DFT results

Compound  Symmetry  Case  Method  Remark  Magnetic moment per atom [μB/atom]  measured
Co7Ag  Fmm2  -  r2SCAN-L  -  1.45  -
CsCl-type CoSi  Pm-3m  -  DFT-HSE06  -  0.47  -
Y3TiO  Pm-3m  -  DFT (LDA)  -  0.00  -
double perovskite Ba2LuRuO6  -  -  DFT-r2SCAN  -  0.30  -
RaCr2Bi2  I4/mmm  -  DFT-PBEsol  -  0.00  -
GdSH  P4/nmm  at 6 GPa  WC  -  2.33  -
LiMgLa2Co2Si4  C222  -  DFT-HSE06  -  0.33  -
NpCuPO  P4/nmm  -  SCAN+rVV10  -  0.76  -
C32H22CuN8O4S4  P1  P = 2 GPa  LDA+U  -  0.01  -
CeFe2Zn3  P6/mmm  -  PBEsol+SOC  doubtful  0.00  -
V2FeNi3  P4/mmm  -  DFT (LDA)  -  0.48  -
GdAg2In  Fm-3m  -  DFT-HSE06  -  1.79  -
Sc2FeZn4Ge2  I4/mmm  -  DFT (LDA)  -  0.18  -
IrCo2PtAl4  R-3m  -  HISS  -  0.32  -
cubic Mn3B7O13Br boracite  -  FM configuration  TASK  -  0.62  -
Sc2FeVO6  R3  -  optB86b-vdW  -  0.55  -
VPt2S3Se3  Cm  on the lattice of SnPt2S3Se3  DFT-HSE06  -  0.14  -
CoCu6  R-3  -  DFT-PBEsol  -  0.19  -
Hf6IrCo  I4/mmm  -  BEEF-vdW  -  0.12  -
NiFe3O6  Cmmm  -  vdW-DF  not the ground state; doubtful: the cell isn't fully relaxed  0.73  -
NiSeO3  Pnma  -  r2SCAN+rVV10  not the ground state  0.40  -
Fe5Al3  Cmmm  [001] axis strained uniaxially by -1.5%  DFT-r2SCAN  doubtful: it relaxed to a cell whose proportions differ from the given one's by over 8%  1.48  -
Mn5FePt2Ni8  P-1  (001)-plane biaxial strain: -1%  DFT-PBEsol  -  1.40  -
TiV3SSe7  Pm  -  OFR2  -  0.26  -
PtNi7  P-6m2  -  DFT-PBEsol  -  0.60  -
CuAl2O4  Fd-3m  [111] axis strained uniaxially by +1%  DFT-HSE06  -  0.14  -
MnZnGa4O8  F-43m  (111)-plane biaxial strain: +2%  TASK  -  0.36  -
Sc2FeCo3  R-3m  -1.6% biaxial strain in the (0001) plane  WC  -  0.41  -
W2Fe3Sb  P63/mmc  -  GAM  -  1.24  -
Fe6ZnGe  P4/mmm  -  DFT-PBEsol  -  1.72  -
HfCr4Ga3  P4/mmm  -  DFT-PBEsol  -  1.15  -
CrPt3  P63/mmc  90° spin-spiral state  DFT-PBEsol  -  0.00  CrPt3 (Cu3Au type, Pm-3m): saturation moment per atom = 0.545 μB (0 K, ordered state)